Simulation summary

zircon (ZrSiO$_{4}$), C hopping between interstitial positions, path: the lowest for long-range travel along one line, charge +4
functional: DFT-PBEsol
remark: a rival form or path lies close; not checked against measurements
lowest principal value of the elastic dipole difference, saddle point minus orientation-averaged ground state (positive = expansive): -10.7 eV
middle eigenvalue of ΔP = P$_{saddle}$ − ⟨P$_{ground}$ state⟩, with ⟨ ⟩ the average over orientations (positive for lattice expansion): 4.9 eV
largest principal value of the saddle-point elastic dipole tensor relative to the orientationally averaged ground-state dipole tensor (positive for lattice expansion): 8.8 eV